1. zinc on the hafnium site near the interface of a-HfO₂ on a-InGa₃Zn₂O₈, at a depth of 2.5 Å in amorphous HfO₂ from interface 2, 6-fold coordinated by O: HSE06 hybrid DFT (remark: one site in one model; a metastable level; includes a wider rearrangement of the stack; involves a charge at which the stack's own anions bond to each other; this method missed its lab check) trap energy E_T − E_V for the +2/+1 transition, with respect to the a-InGa₃Zn₂O₈ valence band 1.72 eV, (+2/+1) charge transition level below the CBM of amorphous InGa₃Zn₂O₈ 1.14 eV, trap energy E_T − E_V for the +2/+1 transition, with respect to the a-HfO₂ valence band 1.63 eV, (+2/+1) charge transition level below the CBM of amorphous HfO₂ 3.92 eV